Computed values

We ran RPBE on sulfur substituted on a Si site at the CSL interface between C54-type TiSi$_{2}$(001) and N-terminated wurtzite AlN(000-1) (area per solute 0.79 nm², commensurate at 4:9 surface cells, twist angle of 0.1°, in-plane strains of 2.5% and 1.9% in AlN, lattice axes labelled a < b < c) (remark: not checked against measurements; an idealized interface, with no sites tried inside the AlN) and found that its E$_{seg}$,min (from a substitutional site in bulk TiSi$_{2}$, negative if bound) is -0.70 eV.

We ran DFT (r2SCAN) on tantalum substituted for titanium at the (131) twin boundary in C54-structured TiSi$_{2}$ (Ti replaced by the solute 2.6 Å from the plane of the boundary, one solute every 0.73 nm², axes a, b, c in order of increasing length) (remark: not checked against measurements) and found that its bulk-to-segregation-site energy difference for the solute, substitutional in bulk TiSi$_{2}$ as reference (negative = exothermic segregation) is 0.15 eV.

When Ru_Si at the coherent C54-TiSi$_{2}$(001)/O-terminated SiO$_{2}$(0001) (α-quartz) interface (substituting for Si 1.5 Å from the interface plane, 1 solute per 0.59 nm², 1:1 surface-cell match, 0.1° rotation, SiO$_{2}$ strained -2.9% and -3.4%, a < b < c setting) is calculated with DFT (r2SCAN) (remark: not checked against measurements; an idealized interface, with no sites tried inside the SiO2), the bulk-to-segregation-site energy difference for the solute, substitutional in bulk TiSi$_{2}$ as reference (negative = exothermic segregation) is -1.24 eV.